{"formula": "Ge3Sn4Si", "sg": "No. 121", "xc": "GGA-PBEsol", "ΔE_mix vs. I-42m Ge3Si5 and I-42m Ge3Sn5 [meV per atom]": 30.03}